DFT results

Crystal; Symmetry; Case; Theory; Result
In4SbAs3Ge4S4; R3m, #160; -; DFT-r2SCAN; "density 4.877 g/cm³; mean distance to the nearest neighbour 2.550 Å; lattice constant a 9.041 Å; lattice constant c 17.67 Å; mean distance from the Ge site to its 4 nearest neighbours 2.600 Å"
TaV3Co4Ge4; Cc, #9; -; DFT-r2SCAN; "density 9.222 g/cm³; mean distance to the nearest neighbour 2.380 Å; lattice constant a 7.313 Å; lattice constant b 12.19 Å; lattice constant c 7.851 Å; β of the conventional cell 117.7 °"
Co2PdSe4; P-1, #2; P-1 order; DFT-r2SCAN; "density 7.271 g/cm³; mean distance to the nearest neighbour 2.354 Å; lattice constant a 6.276 Å; lattice constant b 6.765 Å; lattice constant c 6.988 Å"
HfPtO4; C2/m, #12; -; HSE06+D3; "density 9.892 g/cm³; mean distance to the nearest neighbour 2.038 Å; lattice constant a 8.709 Å; lattice constant b 3.187 Å; lattice constant c 5.416 Å; β of the conventional cell 102.3 °"